{"formula": "fcc Cu symmetric tilt Σ5 (210)/[001] GB with Zr solute", "case": "most favorable segregation site, 1 solute per 0.86 nm²", "xc": "DFT (r2SCAN)", "shortest Zr-Cu distance from the solute [Å]": 2.60, "Bader charge of the Zr solute [e]": 1.63, "site volume of the Zr solute from Voronoi tessellation [Å3]": 14.9}